First-principles data

formula, space group, method, bulk modulus K [GPa]
ScCoAl3, "Pnma, #62", DFT-r2SCAN, 107
BiNiO(AsO4), "P-1, #2", r²SCAN+U, 76
La2SiTe, "R-3m, #166", r²SCAN+rVV10, 57
Y3NiAg2In3, "P-62m, #189", DFT-r2SCAN, 82